Computed values

monoclinic SrCa<sub>3</sub>Cd<sub>2</sub>O<sub>6</sub> (C2/m) by r²SCAN → magnetization M 0.00 μ_B/atom
monoclinic SnIr<sub>2</sub>Te<sub>2</sub>S (P2<sub>1</sub>) by r2SCAN+rVV10 → magnetization M 0.00 μ_B/atom
rhombohedral V<sub>2</sub>O<sub>3</sub>(SO<sub>4</sub>)<sub>2</sub> (R32) by r2SCAN+rVV10 → magnetization M 0.00 μ_B/atom
tetragonal YSn<sub>2</sub>O<sub>3</sub>Cl (P4/nmm) by r²SCAN → magnetization M 0.00 μ_B/atom
rhombohedral Ag<sub>3</sub>ZnO<sub>4</sub> (R-3m) by r2SCAN+rVV10 → magnetization M 0.00 μ_B/atom
cubic TiTaRu<sub>2</sub> (Fm-3m) by r²SCAN → magnetization M 0.00 μ_B/atom
hexagonal Ba<sub>10</sub>V<sub>6</sub>O<sub>25</sub> (P-6) by r²SCAN → magnetization M 0.00 μ_B/atom
rhombohedral Y<sub>2</sub>Al<sub>2</sub>C<sub>3</sub> (R-3m) by r²SCAN → magnetization M 0.00 μ_B/atom
α-Li<sub>2</sub>IrO<sub>3</sub> by r²SCAN → magnetization M 0.00 μ_B/atom
orthorhombic VAlGe (Fdd2) by r2SCAN+rVV10 → magnetization M 0.00 μ_B/atom
LuCoO<sub>3</sub> perovskite (Pnma) by r²SCAN → magnetization M 0.00 μ_B/atom
monoclinic Cu<sub>16</sub>Se<sub>3</sub>S<sub>5</sub> (P2) by r²SCAN → magnetization M 0.00 μ_B/atom
tetragonal V<sub>15</sub>TlS<sub>2</sub> (I4/mmm) by r²SCAN (remark: the magnetic order is undecided) → magnetization M 0.02 μ_B/atom
KAl2PSe2 (P-4m2) by r²SCAN → magnetization M 0.00 μ_B/atom
tetragonal RbIn<sub>4</sub>As<sub>3</sub>Te<sub>2</sub> (P-4m2) by r²SCAN → magnetization M 0.00 μ_B/atom
orthorhombic AgZnGaTe<sub>3</sub> (C222<sub>1</sub>) by r2SCAN+rVV10 → magnetization M 0.00 μ_B/atom
K3GaAs2 (Ibam) by HSE06+D3 → magnetization M 0.00 μ_B/atom
tetragonal AgZnSiO<sub>2</sub>(BO<sub>3</sub>) (I-4) by GGA-PBEsol → magnetization M 0.00 μ_B/atom
Ni3CuAl3Si (R3) by r²SCAN → magnetization M 0.00 μ_B/atom
monoclinic CuFe<sub>7</sub>Zr<sub>8</sub>F<sub>48</sub> (C2/m) by r2SCAN+U (remark: the magnetic order is undecided) → magnetization M 0.05 μ_B/atom
rhombohedral Y<sub>2</sub>ZnSbBr (R-3m) by r²SCAN (remark: the magnetic order is undecided) → magnetization M 0.05 μ_B/atom
Cs2Ir5O10 (P21/m) by r²SCAN (remark: the magnetic order is undecided) → magnetization M 0.02 μ_B/atom
trigonal Na<sub>6</sub>BiS<sub>2</sub> (P-3m1) by r2SCAN+rVV10 (remark: the magnetic order is undecided) → magnetization M 0.02 μ_B/atom
rhombohedral CsZr<sub>2</sub>As<sub>3</sub> (R-3m) by r²SCAN → magnetization M 0.00 μ_B/atom
orthorhombic LaTh<sub>2</sub>ON<sub>3</sub> (Pnma) by r2SCAN+rVV10 → magnetization M 0.00 μ_B/atom
tetragonal YPd<sub>5</sub>Bi<sub>2</sub> (I4/mmm) by r²SCAN → magnetization M 0.00 μ_B/atom
tetragonal LiAl<sub>2</sub>SbTe<sub>2</sub> (I-4m2) by HSE06+D3 → magnetization M 0.00 μ_B/atom
AcNi5 (P6/mmm) by r²SCAN → magnetization M 0.31 μ_B/atom
orthorhombic Ac<sub>2</sub>NiN (Cmcm) by r²SCAN → magnetization M 0.00 μ_B/atom
LiTiV2N4 (Cmmm) by GGA-PBEsol → magnetization M 0.00 μ_B/atom
trigonal Co<sub>3</sub>Pt<sub>7</sub>Ga<sub>2</sub> (P-3m1) by r²SCAN → magnetization M 0.00 μ_B/atom
tetragonal ScZrIr<sub>2</sub> (P4/mmm) by HSEsol → magnetization M 0.00 μ_B/atom